According to GGA-PBE, Mn2VAs (Fm-3m) has a calculated E_gap of 0.0 eV. At the r2SCAN+rVV10 level, Zn2CuCs3As3 (P-62m) (non-spin-polarized) shows a shear modulus of 20 GPa and an E-modulus of 50.8 GPa. At the r2SCAN meta-GGA level, magnesium nitride chloride (P4/nmm) shows a total magnetic moment per atom of 0.0 Bohr magnetons per atom. According to r2SCAN meta-GGA, V2LaCaO6 (R32) has an E_f of -3.2 eV atom⁻¹.